DFT results

We ran HSE06-D3//r²SCAN+rVV10 on aniline adsorbed on fluorinated α-Al2O3(0001), with 5.1 terminal F and 5.1 bridging F per nm² (coverage 0.73 per nm², intact) (remark: not checked against measurements) and found that its binding energy to the surface (negative if bound) is -1.55 eV.